First-principles data

We ran DFT-r2SCAN on the neutral Cu vacancy in cubic TaPdCu$_{4}$ (F$\bar{4}$3m) (24-site supercell, all Δμ = 0 relative to the elemental phases) and found that its defect formation energy is 0.94 eV.
We ran DFT-PBEsol on a neutral Cu interstitial defect in monoclinic Li$_{2}$ScMnS$_{4}$ (P2/m) (32-site supercell, all Δμ = 0 relative to the elemental phases) and found that its defect formation energy is 0.44 eV.
We ran DFT-r2SCAN on a neutral S self-interstitial in monoclinic Ba$_{4}$Bi$_{2}$S (C2/m) (28-site supercell, all Δμ = 0 relative to the elemental phases) and found that its defect formation energy is -2.02 eV.
When a neutral H interstitial in TiIrAl3 (Pm-3m) (30-atom cell, from the pure elements) is calculated with r2SCAN+rVV10 (remark: doubtful: it includes the strain energy of another functional's geometry), the defect formation energy is 0.82 eV.
We ran DFT-r2SCAN on the neutral Ge vacancy (site 1 of 6) in triclinic Sn$_{4}$Ge$_{3}$ (P1) (supercell of 28 atoms, under tin-rich conditions) (remark: doubtful: a label or description may not fit the structure that was computed) and found that its defect formation energy is 1.55 eV.
We ran DFT-r2SCAN on a neutral Pb self-interstitial in monoclinic Pb$_{5}$SnS$_{5}$Te (Cm) (36-site supercell, all Δμ = 0 relative to the elemental phases) (remark: doubtful: it includes the strain energy of another functional's geometry) and found that its defect formation energy is 1.14 eV.
When a neutral O interstitial defect in monoclinic Ga$_{7}$AlAs$_{2}$Sb$_{6}$ (Cm) (32-site supercell, all Δμ = 0 relative to the elemental phases) is calculated with DFT-PBEsol, the defect formation energy is -2.00 eV.
We ran DFT-HSE06 on the neutral C vacancy in tetragonal RbCuC$_{2}$ (P4$_{2}$/mmc) (32-site supercell, all Δμ = 0 relative to the elemental phases) (remark: doubtful: it includes the strain energy of another functional's geometry) and found that its defect formation energy is 3.60 eV.